Computed values

Q: What does GW (G0W0 from r²SCAN) give for the (10-10) hexagonal Al<sub>3</sub>As<sub>2</sub>Sb surface in P6<sub>3</sub>mc (3.6 Å film)?
A: The calculated E<sub>g</sub> is 3.44 eV.

Q: What does DFT (PBEsol) give for the (001) monoclinic Au<sub>2</sub>Ni surface in C2/m (6.7 Å film)?
A: The γ<sub>surf</sub> is 1.25 J m⁻².

Task: estimate the HSE12 result for the (110) orthorhombic PdLa<sub>3</sub> surface in Cmcm (7.3 Å film).
Answer: work function φ 2.73 eV

Q: What does SOGGA11 give for rhombohedral PdPt<sub>2</sub>Sr<sub>4</sub> in R-3m?
A: The E<sub>f</sub> is -0.46 eV per atom.

Task: estimate the DFT (PBEsol) result for O replacing N in tetragonal PdBaN in P4<sub>2</sub>/mmc (1 in 8).
Answer: substitution energy E<sub>sub</sub> -2.67 eV

Q: What does r²SCAN+D3(BJ) give for a sheet of Sn4TeS7 in P3m1 (1 layer)?
A: The E<sub>f</sub> is -0.45 eV per atom.

Q: What does r²SCAN+rVV10 give for rhombohedral Ni<sub>2</sub>Co<sub>3</sub>Fe<sub>3</sub> in R-3m?
A: The N(E) within ~0.4 eV of E<sub>F</sub> is 0.884 states/eV per atom, the spin polarization near E<sub>F</sub> is -70.06 % and the largest on-site spin moment is 2.911 μ_B.

Task: estimate the DFT (PBEsol) result for H replacing O (6-fold site) in trigonal Nb<sub>2</sub>SrBa<sub>3</sub>O<sub>9</sub> in P-3m1 (1 in 18).
Answer: calculated width of the largest electronic gap close to E<sub>F</sub> 2.975 eV and calculated energy gap between occupied and unoccupied states 0.000 eV

Task: estimate the DFT (LDA) result for the (001) surface of MnFe2Pt8 in C2/m (11.8 Å film).
Answer: N(E) within ~0.2 eV of E<sub>F</sub> 0.907 states/eV per atom, spin polarization near E<sub>F</sub> -7.56 % and largest on-site spin moment 3.624 μ_B

Task: estimate the DFT (r2SCAN) result for Mg replacing Bi in monoclinic NbBiBa<sub>2</sub>O<sub>6</sub> in C2/c (1 in 4).
Answer: cell length a 8.447 Å, unit-cell parameter b 8.494 Å, c 8.455 Å, ⟨d<sub>NN</sub>⟩ (dopant site, 6-fold coordination) 2.208 Å and relative change in mean atomic volume -3.751 %

Q: What does DFT (PBEsol) give for Fe substituting for Ru in TaRuPd2 in P4/mmm (1 in 8)?
A: The cell length a is 3.814 Å, the c is 4.021 Å, the ⟨d<sub>NN</sub>⟩ (dopant site, 12-fold coordination) is 2.732 Å and the relative change in mean atomic volume is -0.268 %.

Q: What does DFT (LDA) give for the (100) surface of Hf2PdSi2 in Immm (7.6 Å film) (remark: doubtful: it includes the strain energy of another functional's geometry)?
A: The γ<sub>surf</sub> is 2.59 J m⁻².

Task: estimate the hybrid DFT (HSE06) result for tetragonal Zn<sub>3</sub>RuHf<sub>4</sub> in P4/mmm (remark: doubtful: it includes the strain energy of another functional's geometry).
Answer: E<sub>f</sub> -0.37 eV per atom

Task: estimate the hybrid DFT (HSE06) result for the (110) tetragonal RhTa<sub>4</sub> surface in I4/m (5.0 Å film).
Answer: calculated E<sub>g</sub> 0.00 eV

Q: What does DFT (PBEsol) give for Sb substituting for Po in PoO2 in Fm-3m (1 in 16) (remark: doubtful: the cell isn't fully relaxed)?
A: The net spin magnetisation per cell is 1 μ_B and the largest on-site spin moment is 0.222 μ_B.

Q: What does hybrid DFT (HSE06) give for N replacing O in hexagonal YFrO<sub>2</sub> in P6<sub>3</sub>/mmc (1 in 16) (remark: doubtful)?
A: The calculated width of the largest electronic gap close to E<sub>F</sub> is 1.958 eV.

Q: What does DFT (r2SCAN) give for Nb replacing Zn (site 2 of 2) in orthorhombic V<sub>2</sub>Zn<sub>3</sub>O<sub>8</sub> in Cmce (1 in 6)?
A: The net spin magnetisation per cell is 3 μ_B and the largest on-site spin moment is 0.598 μ_B.

Q: What does r²SCAN0 give for hexagonal Sr<sub>7</sub>H<sub>12</sub>Br<sub>2</sub> in P-6?
A: The calculated width of the largest electronic gap close to E<sub>F</sub> is 5.858 eV and the calculated energy gap between occupied and unoccupied states is 5.858 eV.

Q: What does DFT (PBEsol) give for monoclinic AlCuAg in P2<sub>1</sub>/m?
A: The E<sub>f</sub> is -0.12 eV per atom.

Q: What does r²SCAN+D3(BJ)-ATM give for the (001) cubic V surface in Pm-3n (8.9 Å film)?
A: The N(E) within ~0.2 eV of E<sub>F</sub> is 1.382 states/eV per atom.

Task: estimate the PET-MAD-S 1.6 (machine-learned potential) result for the (10-10) surface of Os2B3 in P63/mmc (5.1 Å film).
Answer: γ<sub>surf</sub> 2.90 J m⁻²

Task: estimate the DFT (r2SCAN) result for a neutral Ge vacancy defect (4-fold site) in monoclinic SnGe<sub>3</sub>Si<sub>2</sub>N<sub>8</sub> in C2/m (28-atom cell).
Answer: calculated energy gap between occupied and unoccupied states 0.000 eV

Q: What does DFT (PBEsol) give for tetragonal Ga<sub>4</sub>Rh<sub>5</sub>Ta in P4/mmm (remark: without LO-TO splitting)?
A: The maximum zone-center phonon frequency (no LO-TO splitting) is 248 1/cm.

Task: estimate the DFT (PBEsol) result for a neutral Se vacancy defect (next to 2 Sn and 1 Ti) in a sheet of SnTiS<sub>3</sub>Se (36-atom cell) (remark: doubtful: the moment doesn't fit the electron count, so bands are partly filled on this k-mesh).
Answer: net spin magnetisation per cell 1.003 μ_B and largest on-site spin moment 0.224 μ_B